DFT results

* bixbyite In2O3 (Ia-3, #206), Mo(In)-V(In) associate, charge +1, spin 1/2, on the In site with 6 O at a mean 2.18 Å and the In site with 6 O at a mean 2.19 Å, about C1 symmetry, nucleus: In with 6 O at 2.13 to 2.22 Å, 4.16 Å from the atom with the most spin: HSE06 (remark: this charge is never the stable one; the isotropic part lacks core polarization) ¹¹⁵In isotropic hyperfine constant -17.6 MHz, b(¹¹⁵In) (A∥ = a + 2b) 0.71 MHz